Computed values

BeGeP2 [I-42d] was studied in r²SCAN, where its density equals 3.41 g/cm³, its energy above competing phases equals -41 meV/atom and its cohesive energy equals 3.95 eV/atom.
BCl4Li [P-42c] was studied in r²SCAN+rVV10, where its density equals 1.97 g/cm³, its energy above competing phases equals 34 meV/atom and its cohesive energy equals 3.65 eV/atom.
Within r²SCAN, C6Ca [P6/mmm] is found to have a density of 2.56 g/cm³, an energy above competing phases of 42 meV/atom, a cohesive energy of 6.88 eV/atom and a states at Fermi level of 0.22 per eV per atom.
Within LDA, Ca2OPb2Sc2 [I4/mmm] is found to have a density of 6.48 g/cm³ and a states at Fermi level of 0.16 per eV per atom.
Ti2NbH [I-4m2] was studied in r²SCAN, where its density equals 5.79 g/cm³, its cohesive energy equals 4.64 eV/atom and its states at Fermi level equals 1.254 per eV per atom.
Within r²SCAN+rVV10, Br2CY2 [P-3m1] is found to have a density of 4.90 g/cm³, an energy above competing phases of -31 meV/atom and a cohesive energy of 5.43 eV/atom.
Within r²SCAN+rVV10, BiPtSr [Pnma] is found to have a density of 10.63 g/cm³, an energy above competing phases of -30 meV/atom, a cohesive energy of 4.41 eV/atom and a states at Fermi level of 0.49 per eV per atom.
Within r²SCAN, AlO4V [C222_1] is found to have a density of 1.93 g/cm³ and a cohesive energy of 6.09 eV/atom.